{"compound": "Ba2In3Bi2", "space_group": "C2/m", "system": "(100) surface, 11.5 Å film", "method": "HSE12s", "work function [eV]": 3.33}
{"compound": "In2Sc6N", "space_group": "Fm-3m", "system": "(111) face, slab thickness = 5.1 Å", "method": "HSE06", "work function [eV]": 4.08}